DFT results

AgMg<sub>4</sub>Rb<sub>3</sub>Sb<sub>4</sub> [No. 107] by revTPSS (remark: doubtful: it includes the strain energy of another functional's geometry) => RbMgSb–AgMgSb mixing energy (P4/nmm endmembers as reference) 37.29 meV per atom